DFT results

Ca3In3Si2TaO14 (P321), on the lattice of Ca3Ga3Si2TaO14 by DFT (PBEsol) -> calculated band gap 3.26 eV
Al4Se4TeS (Pmm2), +1.5% biaxial strain in the (100) plane by r2SCAN meta-GGA -> longest distance from Al to its first shell of neighbours 2.562 Å, strain normal to the (100) plane -0.475 %
Cu2ZnSiS2Se2 (Fmm2, #42), under 12 GPa pressure by revM06 -> calculated band gap 4.18 eV
Ti4PtS10 (C2/m, #12) by r2SCAN+rVV10 -> mean distance from the Ti site to its 6 nearest neighbours 2.425 Å
MgLi2SiSe4 (I-42m, #121) by DFT (PBEsol) -> volume 23.1 Å³ per atom
Sr4Al6O12Te (I-43m, #217) by WC -> calculated smallest direct gap 2.707 eV
VMoB3 (Amm2, #38), Amm2 chemical order, 56% hetero-pairs by MACE-MPA-0 (machine-learned potential) -> volume 8.9 Å³ per atom
Cr2TaMoC4 (Pmm2), -0.75% uniaxial strain along [010] by N12 -> density of states within about 0.2 eV of the Fermi level 0.502 states/eV per atom
CuPN2 (I-42d, #122), +1.6% biaxial (100) strain at constant perpendicular cell length by HSE06 hybrid DFT -> calculated band gap 3.41 eV
Pt2Fe5Pd3 (P2/m, #10) by DFT (PBEsol) -> volume 13.3 Å³ per atom
PbTa2O6 (P-31m, #162) by MACE-MPA-0 (machine-learned potential) -> elastic constant C44 37.00 GPa, Poisson's ratio (Hill average) 0.314, longitudinal speed of sound in a polycrystal 4.491 km/s, transverse speed of sound in a polycrystal 2.338 km/s, elastic Debye temperature 316.0 K
IrB (Cmcm, #63), -1.5% equibiaxial strain in (010) by r2SCAN meta-GGA -> volume 11.3 Å³ per atom